DFT results

antiperovskite La$_3$InO [Pm-3m] / DFT-r2SCAN / ω$_{log}$ (r2SCAN): 13.2 meV / electron–phonon coupling constant times mean square phonon energy in r2SCAN: 104 meV²
ScZr$_2$N$_3$ [Immm] / DFT-r2SCAN / ω$_{log}$ (r2SCAN): 36.9 meV / intrinsic London penetration depth calculated with r²SCAN: 35 nm / ξ$_{clean}$ (r²SCAN): 241 nm / superconducting gap variation over the Fermi surface (r2SCAN): 54 % / electron–phonon coupling constant times mean square phonon energy in r2SCAN: 1035 meV²
Ti$_2$ZnN [P6$_3$/mmc] / DFT-r2SCAN / ω$_{log}$ (r2SCAN): 18.0 meV / London magnetic penetration depth of the defect-free crystal: 65 nm / ξ$_{clean}$ (r²SCAN): 469 nm / superconducting gap variation over the Fermi surface (r2SCAN): 223 % / electron–phonon coupling constant times mean square phonon energy in r2SCAN: 414 meV²
Ta$_4$SnC$_2$ [Cmcm] / DFT-r2SCAN / ω$_{log}$ (r2SCAN): 14.2 meV / intrinsic London penetration depth calculated with r²SCAN: 81 nm / ξ$_{clean}$ (r²SCAN): 102 nm / superconducting gap variation over the Fermi surface (r2SCAN): 31 % / electron–phonon coupling constant times mean square phonon energy in r2SCAN: 457 meV²
YPt$_8$P$_2$ [C2/m] / DFT-r2SCAN / ω$_{log}$ (r2SCAN): 9.7 meV / intrinsic London penetration depth calculated with r²SCAN: 65 nm / ξ$_{clean}$ (r²SCAN): 1130 nm / electron–phonon coupling constant times mean square phonon energy in r2SCAN: 99 meV²
rock-salt LaO / DFT-r2SCAN / ω$_{log}$ (r2SCAN): 15.1 meV / intrinsic London penetration depth calculated with r²SCAN: 43 nm / ξ$_{clean}$ (r²SCAN): 35 nm / superconducting gap variation over the Fermi surface (r2SCAN): 22 % / electron–phonon coupling constant times mean square phonon energy in r2SCAN: 444 meV²
Y$_3$GeSe$_2$ [Immm] / DFT-r2SCAN / ω$_{log}$ (r2SCAN): 17.6 meV / electron–phonon coupling constant times mean square phonon energy in r2SCAN: 85 meV²
La$_3$Au$_8$Al$_3$ [Immm] / DFT-r2SCAN / ω$_{log}$ (r2SCAN): 8.2 meV / intrinsic London penetration depth calculated with r²SCAN: 69 nm / ξ$_{clean}$ (r²SCAN): 491 nm / electron–phonon coupling constant times mean square phonon energy in r2SCAN: 88 meV²
Y2IrGa [P21/m] / DFT-r2SCAN / ω$_{log}$ (r2SCAN): 9.7 meV / intrinsic London penetration depth calculated with r²SCAN: 80 nm / ξ$_{clean}$ (r²SCAN): 103 nm / superconducting gap variation over the Fermi surface (r2SCAN): 44 % / electron–phonon coupling constant times mean square phonon energy in r2SCAN: 109 meV²
orthorhombic PdSi / DFT-r2SCAN / ω$_{log}$ (r2SCAN): 16.9 meV / intrinsic London penetration depth calculated with r²SCAN: 42 nm / ξ$_{clean}$ (r²SCAN): 6072 nm / electron–phonon coupling constant times mean square phonon energy in r2SCAN: 178 meV²
BaPd$_5$Ge$_3$ [Cmcm] / DFT-r2SCAN / ω$_{log}$ (r2SCAN): 11.6 meV / intrinsic London penetration depth calculated with r²SCAN: 73 nm / ξ$_{clean}$ (r²SCAN): 1777 nm / electron–phonon coupling constant times mean square phonon energy in r2SCAN: 85 meV²
Th$_2$AsTe [R-3m] / DFT-r2SCAN / ω$_{log}$ (r2SCAN): 8.6 meV / intrinsic London penetration depth calculated with r²SCAN: 57 nm / ξ$_{clean}$ (r²SCAN): 1351 nm / electron–phonon coupling constant times mean square phonon energy in r2SCAN: 55 meV²
ZrNb$_2$C$_3$ [P-3m1] / DFT-r2SCAN / ω$_{log}$ (r2SCAN): 29.0 meV / intrinsic London penetration depth calculated with r²SCAN: 48 nm / ξ$_0$ (clean limit): 65 nm / superconducting gap variation over the Fermi surface (r2SCAN): 19 % / electron–phonon coupling constant times mean square phonon energy in r2SCAN: 1235 meV²
Sc2Mg2Ag [I4/mmm] / DFT-r2SCAN / ω$_{log}$ (r2SCAN): 9.2 meV / intrinsic London penetration depth calculated with r²SCAN: 57 nm / ξ$_{clean}$ (r²SCAN): 3912 nm / electron–phonon coupling constant times mean square phonon energy in r2SCAN: 90 meV²
Hf$_4$N$_3$ [R-3m] / DFT-r2SCAN / ω$_{log}$ (r2SCAN): 25.6 meV / intrinsic London penetration depth calculated with r²SCAN: 58 nm / ξ$_{clean}$ (r²SCAN): 201 nm / superconducting gap variation over the Fermi surface (r2SCAN): 67 % / electron–phonon coupling constant times mean square phonon energy in r2SCAN: 771 meV²
TiVC$_2$ [R-3m] / DFT-r2SCAN / ω$_{log}$ (r2SCAN): 36.7 meV / intrinsic London penetration depth calculated with r²SCAN: 51 nm / ξ$_{clean}$ (r²SCAN): 85 nm / superconducting gap variation over the Fermi surface (r2SCAN): 63 % / electron–phonon coupling constant times mean square phonon energy in r2SCAN: 1271 meV²
Zr$_8$C$_4$O$_3$ [R-3m] / DFT-r2SCAN / ω$_{log}$ (r2SCAN): 30.0 meV / intrinsic London penetration depth calculated with r²SCAN: 72 nm / ξ$_{clean}$ (r²SCAN): 887 nm / electron–phonon coupling constant times mean square phonon energy in r2SCAN: 579 meV²
HgCd2 [I4/mmm] / DFT-r2SCAN / ω$_{log}$ (r2SCAN): 4.6 meV / intrinsic London penetration depth calculated with r²SCAN: 33 nm / ξ$_{clean}$ (r²SCAN): 609 nm / superconducting gap variation over the Fermi surface (r2SCAN): 49 % / electron–phonon coupling constant times mean square phonon energy in r2SCAN: 32 meV²
HoCoGe$_3$ [I4mm] / DFT-r2SCAN / ω$_{log}$ (r2SCAN): 14.8 meV / electron–phonon coupling constant times mean square phonon energy in r2SCAN: 108 meV²
Lu$_3$CO$_2$ [C2/c] / DFT-r2SCAN / ω$_{log}$ (r2SCAN): 30.4 meV / intrinsic London penetration depth calculated with r²SCAN: 46 nm / ξ$_{clean}$ (r²SCAN): 8595 nm / electron–phonon coupling constant times mean square phonon energy in r2SCAN: 540 meV²
CrB-type WB / DFT-r2SCAN / ω$_{log}$ (r2SCAN): 23.6 meV / intrinsic London penetration depth calculated with r²SCAN: 34 nm / ξ$_{clean}$ (r²SCAN): 109 nm / superconducting gap variation over the Fermi surface (r2SCAN): 49 % / electron–phonon coupling constant times mean square phonon energy in r2SCAN: 868 meV²
ScGe$_2$ [Cmcm] / DFT-r2SCAN / ω$_{log}$ (r2SCAN): 16.7 meV / intrinsic London penetration depth calculated with r²SCAN: 43 nm / ξ$_{clean}$ (r²SCAN): 582 nm / superconducting gap variation over the Fermi surface (r2SCAN): 43 % / electron–phonon coupling constant times mean square phonon energy in r2SCAN: 186 meV²
Tm$_3$Os [Pnma] / DFT-r2SCAN / ω$_{log}$ (r2SCAN): 8.8 meV / intrinsic London penetration depth calculated with r²SCAN: 113 nm / ξ$_{clean}$ (r²SCAN): 1510 nm / electron–phonon coupling constant times mean square phonon energy in r2SCAN: 43 meV²
ScCu2 [I4/mmm] / DFT-r2SCAN / ω$_{log}$ (r2SCAN): 14.8 meV / electron–phonon coupling constant times mean square phonon energy in r2SCAN: 91 meV²